{"compound": "the gas-phase ligand exchange SiH2I2 + Al(CH3)3 → SiH2ICH3 + Al(CH3)2I", "method": "transition-state theory with Eckart tunneling on PW6B95-D3(BJ)//ωB97X-D3(BJ)", "remark": "not checked against measurements", "log₁₀ of the rate coefficient in cm³ molecule⁻¹ s⁻¹ at 100 °C in the high-pressure limit": -23.9, "log₁₀ of the rate coefficient in cm³ molecule⁻¹ s⁻¹ at 200 °C in the high-pressure limit": -22.1, "log₁₀ of the rate coefficient in cm³ molecule⁻¹ s⁻¹ at 300 °C in the high-pressure limit": -20.8, "log₁₀ of the rate coefficient in cm³ molecule⁻¹ s⁻¹ at 400 °C in the high-pressure limit": -19.9}
{"compound": "SiH2Cl2 + Si2H6 → SiH3SiHCl2 + SiH4 (silylation, gas phase)", "method": "transition-state theory with Eckart tunneling on ωB97M-V//ωB97X-D3(BJ)", "remark": "not checked against measurements", "log₁₀ of the rate coefficient in cm³ molecule⁻¹ s⁻¹ at 100 °C in the high-pressure limit": -50.1, "log₁₀ of the rate coefficient in cm³ molecule⁻¹ s⁻¹ at 200 °C in the high-pressure limit": -42.5, "log₁₀ of the rate coefficient in cm³ molecule⁻¹ s⁻¹ at 300 °C in the high-pressure limit": -37.6, "log₁₀ of the rate coefficient in cm³ molecule⁻¹ s⁻¹ at 400 °C in the high-pressure limit": -34.1}
{"compound": "MoOF3 + CH3F abstraction channel of the gas-phase MoOF4 + CH3 reaction", "method": "transition-state theory with Eckart tunneling on CCSD(T)//ωB97X-D3(BJ)", "remark": "not checked against measurements; its basis overbinds saddles with such heavy atoms, so the barrier is probably too low", "log₁₀ of the rate coefficient in cm³ molecule⁻¹ s⁻¹ at 100 °C in the high-pressure limit": -22.0, "log₁₀ of the rate coefficient in cm³ molecule⁻¹ s⁻¹ at 200 °C in the high-pressure limit": -19.9, "log₁₀ of the rate coefficient in cm³ molecule⁻¹ s⁻¹ at 300 °C in the high-pressure limit": -18.5, "log₁₀ of the rate coefficient in cm³ molecule⁻¹ s⁻¹ at 400 °C in the high-pressure limit": -17.5}
{"compound": "gas-phase reaction TaBr5 + HCOOH → Ta(HCOO)Br4 + HBr", "method": "transition-state theory with Eckart tunneling on PW6B95-D3(BJ)//ωB97X-D3(BJ)", "remark": "the same calculation in ωB97M-V missed its lab check on rates; overstated, as the saddle lies below the reactants; another path may be far faster", "log₁₀ of the rate coefficient in cm³ molecule⁻¹ s⁻¹ at 100 °C in the high-pressure limit": -14.2, "log₁₀ of the rate coefficient in cm³ molecule⁻¹ s⁻¹ at 200 °C in the high-pressure limit": -14.1, "log₁₀ of the rate coefficient in cm³ molecule⁻¹ s⁻¹ at 300 °C in the high-pressure limit": -14.1, "log₁₀ of the rate coefficient in cm³ molecule⁻¹ s⁻¹ at 400 °C in the high-pressure limit": -14.0}
{"compound": "gas-phase ligand exchange WH2Cp2 + Zn(C2H5)2 → WH(C2H5)Cp2 + ZnH(C2H5)", "method": "transition-state theory with Eckart tunneling on PW6B95-D3(BJ)//ωB97X-D3(BJ)", "remark": "not checked against measurements; part of the path wasn't followed, so the barrier may be higher", "log₁₀ of the rate coefficient in cm³ molecule⁻¹ s⁻¹ at 100 °C in the high-pressure limit": -32.9, "log₁₀ of the rate coefficient in cm³ molecule⁻¹ s⁻¹ at 200 °C in the high-pressure limit": -29.4, "log₁₀ of the rate coefficient in cm³ molecule⁻¹ s⁻¹ at 300 °C in the high-pressure limit": -27.0, "log₁₀ of the rate coefficient in cm³ molecule⁻¹ s⁻¹ at 400 °C in the high-pressure limit": -25.4}
{"compound": "gas-phase ligand exchange Ru(C2H5)Cp(CO)2 + BH3 → RuHCp(CO)2 + BH2CH2CH3", "method": "transition-state theory with Eckart tunneling on PW6B95-D3(BJ)//ωB97X-D3(BJ)", "remark": "not checked against measurements; part of the path wasn't followed, so the barrier may be higher", "log₁₀ of the rate coefficient in cm³ molecule⁻¹ s⁻¹ at 100 °C in the high-pressure limit": -23.5, "log₁₀ of the rate coefficient in cm³ molecule⁻¹ s⁻¹ at 200 °C in the high-pressure limit": -21.4, "log₁₀ of the rate coefficient in cm³ molecule⁻¹ s⁻¹ at 300 °C in the high-pressure limit": -20.0, "log₁₀ of the rate coefficient in cm³ molecule⁻¹ s⁻¹ at 400 °C in the high-pressure limit": -19.0}
{"compound": "gas-phase reaction ZrF4 + HCl → ZrClF3 + HF", "method": "transition-state theory with Eckart tunneling on ωB97M-V//ωB97X-D3(BJ)", "remark": "this method missed its lab check on rates", "log₁₀ of the rate coefficient in cm³ molecule⁻¹ s⁻¹ at 100 °C in the high-pressure limit": -15.0, "log₁₀ of the rate coefficient in cm³ molecule⁻¹ s⁻¹ at 200 °C in the high-pressure limit": -14.5, "log₁₀ of the rate coefficient in cm³ molecule⁻¹ s⁻¹ at 300 °C in the high-pressure limit": -14.1, "log₁₀ of the rate coefficient in cm³ molecule⁻¹ s⁻¹ at 400 °C in the high-pressure limit": -13.8}
{"compound": "gas-phase ligand exchange between Rh(CH2CHCH2)3 and Si2H6 to form RhH(CH2CHCH2)2 and CH2CHCH2SiH2SiH3", "method": "transition-state theory with Eckart tunneling on ωB97M-V//ωB97X-D3(BJ)", "remark": "not checked against measurements; part of the path wasn't followed, so the barrier may be higher", "log₁₀ of the rate coefficient in cm³ molecule⁻¹ s⁻¹ at 100 °C in the high-pressure limit": -28.8, "log₁₀ of the rate coefficient in cm³ molecule⁻¹ s⁻¹ at 200 °C in the high-pressure limit": -25.8, "log₁₀ of the rate coefficient in cm³ molecule⁻¹ s⁻¹ at 300 °C in the high-pressure limit": -23.8, "log₁₀ of the rate coefficient in cm³ molecule⁻¹ s⁻¹ at 400 °C in the high-pressure limit": -22.4}
{"compound": "gas-phase addition pathway from MoOF4 + H2 to MoH(OH)F4", "method": "transition-state theory with Eckart tunneling on CCSD(T)//ωB97X-D3(BJ)", "remark": "not checked against measurements; may be far slower at low pressure; its basis overbinds saddles with such heavy atoms, so the barrier is probably too low", "log₁₀ of the rate coefficient in cm³ molecule⁻¹ s⁻¹ at 100 °C in the high-pressure limit": -43.9, "log₁₀ of the rate coefficient in cm³ molecule⁻¹ s⁻¹ at 200 °C in the high-pressure limit": -37.3, "log₁₀ of the rate coefficient in cm³ molecule⁻¹ s⁻¹ at 300 °C in the high-pressure limit": -32.8, "log₁₀ of the rate coefficient in cm³ molecule⁻¹ s⁻¹ at 400 °C in the high-pressure limit": -29.7}
{"compound": "gas-phase ligand exchange between SiCl4 and SiH4 to form SiHCl3 and SiH3Cl", "method": "transition-state theory with Eckart tunneling on PW6B95-D3(BJ)//ωB97X-D3(BJ)", "remark": "not checked against measurements", "log₁₀ of the rate coefficient in cm³ molecule⁻¹ s⁻¹ at 100 °C in the high-pressure limit": -37.8, "log₁₀ of the rate coefficient in cm³ molecule⁻¹ s⁻¹ at 200 °C in the high-pressure limit": -32.5, "log₁₀ of the rate coefficient in cm³ molecule⁻¹ s⁻¹ at 300 °C in the high-pressure limit": -29.0, "log₁₀ of the rate coefficient in cm³ molecule⁻¹ s⁻¹ at 400 °C in the high-pressure limit": -26.6}
{"compound": "TiI3 + CH3I abstraction channel of the gas-phase TiI4 + CH3 reaction", "method": "transition-state theory with Eckart tunneling on ωB97M-V//ωB97X-D3(BJ)", "remark": "not checked against measurements", "log₁₀ of the rate coefficient in cm³ molecule⁻¹ s⁻¹ at 100 °C in the high-pressure limit": -16.4, "log₁₀ of the rate coefficient in cm³ molecule⁻¹ s⁻¹ at 200 °C in the high-pressure limit": -15.6, "log₁₀ of the rate coefficient in cm³ molecule⁻¹ s⁻¹ at 300 °C in the high-pressure limit": -15.0, "log₁₀ of the rate coefficient in cm³ molecule⁻¹ s⁻¹ at 400 °C in the high-pressure limit": -14.6}
{"compound": "the gas-phase reaction Mo(MeCp)(CO)2(NO) + Si(NH2)4 → Mo(NH2)(CO)2(NO) + Si(NH2)3(cyclo[C(CH3)CHCHCHCH])", "system": "second reactant: a molecular model of an amino group; surface modeled: silicon nitride", "method": "transition-state theory with Eckart tunneling on PW6B95-D3(BJ)//ωB97X-D3(BJ)", "remark": "not checked against measurements; in ωB97M-V at 300 °C it's limited by the products' separation, so only an upper bound; another of the model's groups binds in the highest saddle, which may lie too low", "log₁₀ of the rate coefficient in cm³ molecule⁻¹ s⁻¹ at 100 °C in the high-pressure limit": -45.7, "log₁₀ of the rate coefficient in cm³ molecule⁻¹ s⁻¹ at 200 °C in the high-pressure limit": -37.5, "log₁₀ of the rate coefficient in cm³ molecule⁻¹ s⁻¹ at 300 °C in the high-pressure limit": -32.3, "log₁₀ of the rate coefficient in cm³ molecule⁻¹ s⁻¹ at 400 °C in the high-pressure limit": -29.6}
{"compound": "gas-phase protolysis Rh(Me-amd)(CO)2 + HCOOH → Rh(HCOO)(CO)2 + HMe-amd", "system": "HMe-amd: N,N'-dimethylacetamidine, Me-amd: N,N'-dimethylacetamidinate", "method": "transition-state theory with Eckart tunneling on ωB97M-V//ωB97X-D3(BJ)", "remark": "this method missed its lab check on rates; overstated, as the saddle lies below the reactants", "log₁₀ of the rate coefficient in cm³ molecule⁻¹ s⁻¹ at 100 °C in the high-pressure limit": -16.3, "log₁₀ of the rate coefficient in cm³ molecule⁻¹ s⁻¹ at 200 °C in the high-pressure limit": -16.2, "log₁₀ of the rate coefficient in cm³ molecule⁻¹ s⁻¹ at 300 °C in the high-pressure limit": -16.1, "log₁₀ of the rate coefficient in cm³ molecule⁻¹ s⁻¹ at 400 °C in the high-pressure limit": -16.0}
{"compound": "gas-phase abstraction Ru(PhEt)(chd) + H → Ru(cyclo[C(CHCH3)CHCHCHCHCH])(chd) + H2", "system": "PhEt: ethylbenzene, chd: 1,3-cyclohexadiene", "method": "transition-state theory with Eckart tunneling on PBE0-D3(BJ)//ωB97X-D3(BJ)", "remark": "not checked against measurements", "log₁₀ of the rate coefficient in cm³ molecule⁻¹ s⁻¹ at 100 °C in the high-pressure limit": -12.7, "log₁₀ of the rate coefficient in cm³ molecule⁻¹ s⁻¹ at 200 °C in the high-pressure limit": -12.3, "log₁₀ of the rate coefficient in cm³ molecule⁻¹ s⁻¹ at 300 °C in the high-pressure limit": -12.1, "log₁₀ of the rate coefficient in cm³ molecule⁻¹ s⁻¹ at 400 °C in the high-pressure limit": -11.8}
{"compound": "gas-phase ligand exchange between SiHCl3 and Si2H6 to form SiH2Cl2 and SiH3SiH2Cl", "method": "transition-state theory with Eckart tunneling on ωB97M-V//ωB97X-D3(BJ)", "remark": "not checked against measurements", "log₁₀ of the rate coefficient in cm³ molecule⁻¹ s⁻¹ at 100 °C in the high-pressure limit": -39.3, "log₁₀ of the rate coefficient in cm³ molecule⁻¹ s⁻¹ at 200 °C in the high-pressure limit": -34.0, "log₁₀ of the rate coefficient in cm³ molecule⁻¹ s⁻¹ at 300 °C in the high-pressure limit": -30.4, "log₁₀ of the rate coefficient in cm³ molecule⁻¹ s⁻¹ at 400 °C in the high-pressure limit": -27.9}
{"compound": "gas-phase ligand exchange between MoF6 and Al(C2H5)3 to form Mo(C2H5)F5 and Al(C2H5)2F", "method": "transition-state theory with Eckart tunneling on PBE0-D3(BJ)//ωB97X-D3(BJ)", "remark": "not checked against measurements", "log₁₀ of the rate coefficient in cm³ molecule⁻¹ s⁻¹ at 100 °C in the high-pressure limit": -14.8, "log₁₀ of the rate coefficient in cm³ molecule⁻¹ s⁻¹ at 200 °C in the high-pressure limit": -14.9, "log₁₀ of the rate coefficient in cm³ molecule⁻¹ s⁻¹ at 300 °C in the high-pressure limit": -14.9, "log₁₀ of the rate coefficient in cm³ molecule⁻¹ s⁻¹ at 400 °C in the high-pressure limit": -14.9}